Pd8SnSb2 (C2/m) was studied in DFT-r2SCAN, where its average Bader charge of Pd equals -0.25 e, its average Bader charge of Sn equals 0.81 e and its average Bader charge of Sb equals 0.61 e.

Within DFT-r2SCAN, Mg$_{3}$PtRh$_{2}$ (P$\bar{3}$m1, No. 164) is found to have an average Bader charge of Mg of 1.60 e, an average Bader charge of Rh of -1.44 e and an average Bader charge of Pt of -1.93 e.